Simulation summary

Q: What does DFT (r2SCAN) give for Sc2InN3 (space group #71) (at 10 GPa)?
A: The min. optical phonon freq. at Γ (imag. as negative) is 154.9 cm⁻¹, the direction-averaged lattice contribution to the thermal conductivity at 300 K is 22.81 W m-1 K-1 and the directionally averaged lattice thermal conductivity at 300 K without isotope scattering is 22.84 W m-1 K-1.

Task: estimate the hybrid DFT (HSE06) result for Ba2SrAs2 (space group #164) (biaxial ε∥ = +0.75%, (0001) plane).
Answer: calculated Eg 0.90 eV

Task: estimate the DFT (r2SCAN) result for MnCoPtNi (space group Pmmm) (+1.5% biaxial strain in the (001) plane, other dimensions held).
Answer: density of states within about 0.2 eV of the Fermi energy 0.511 states/eV per atom, ⟨vF⟩ 5.129 10⁵ m/s, spin polarization near EF -34.01 %, largest local spin magnetic moment μ_spin 3.908 μ_B, strain energy 6.409 meV/atom and half-trace of the in-plane stress tensor (compression negative) 5.230 GPa

Q: What does MS-PBEl give for Hg4S3Se (space group #139)?
A: The density of states within about 0.2 eV of the Fermi energy is 0.470 states/eV per atom.

Task: estimate the optB88-vdW result for Hf3S5Se (space group #146).
Answer: min. optical phonon freq. at Γ (imag. as negative) 56.28 cm⁻¹

Q: What does DFT (r2SCAN) give for MgZrZn (space group #129) (biaxial ε∥ = +1.2%, (001) plane)?
A: The min. optical phonon freq. at Γ (imag. as negative) is 78.11 cm⁻¹.

Task: estimate the DFT-PBEsol result for CsAgBr2 (space group R-3m).
Answer: electron effective mass 0.28 m_0

Q: What does DFT-PBEsol give for AlBN2 (space group #160) (at 4.5 GPa) (remark: doubtful)?
A: The lattice thermal conductivity parallel to c (300 K) is 49.78 W m-1 K-1.

Q: What does TPSS give for TaAlN (space group #129)?
A: The calculated Eg is 0.00 eV.

Task: estimate the hybrid DFT (HSE06) result for Fe2CuAl3 (space group P4/mmm) (+1.5% uniaxial strain along [110]).
Answer: density of states within about 0.2 eV of the Fermi energy 0.234 states/eV per atom

Q: What does DFT (r2SCAN) give for Y3LuCo4C4 (space group I-42m)?
A: The magnetization M is 0.35 μ_B/atom.

Task: estimate the SevenNet-l3i5 (machine-learned potential) result for LiBa2CuO4 (space group P4/mmm).
Answer: K0 74 GPa

Q: What does PET-OMat-S (machine-learned potential) give for CsKNaSb (space group P-3m1) (-1.5% uniaxial strain along [11-20]) (remark: without LO-TO splitting)?
A: The maximum zone-center phonon frequency (no LO-TO splitting) is 146 cm⁻¹.

Task: estimate the sX-LDA result for AgPbBr3 (space group #6) (biaxial ε∥ = +2.4%, (001) plane).
Answer: calculated direct band gap 3.385 eV

Task: estimate the DFT (r2SCAN) result for Sc3Zn2Ga (space group #164) (biaxial ε∥ = +0.8%, (0001) plane).
Answer: lattice constant a 4.749 Å, lattice constant c 5.763 Å, ρ_calc 4.948 g/cm³, mean distance to the closest neighbouring atom 2.837 Å, minimum first-shell distance around Zn 2.815 Å and longest Zn bond length in the first coordination shell 3.393 Å

Task: estimate the OFR2 result for Ba2InPO6 (space group Fm-3m).
Answer: volume per atom 12.3 Å³/atom